MgSnF6 in Fm-3m
functional: r²SCAN
electronic part of the relative permittivity (ε_el): 1.88
minimum optical phonon frequency at q = 0: -50 cm^-1
highest zone-centre vibrational frequency including the LO shift: 683 cm^-1

CaSnF6 in Fm-3m
functional: r²SCAN
electronic part of the relative permittivity (ε_el): 1.84
minimum optical phonon frequency at q = 0: -24 cm^-1
highest zone-centre vibrational frequency including the LO shift: 643 cm^-1

LaCuZnP2 in P3m1
functional: r²SCAN
electronic part of the relative permittivity (ε_el): 15.98
minimum optical phonon frequency at q = 0: 74 cm^-1
highest zone-centre vibrational frequency including the LO shift: 339 cm^-1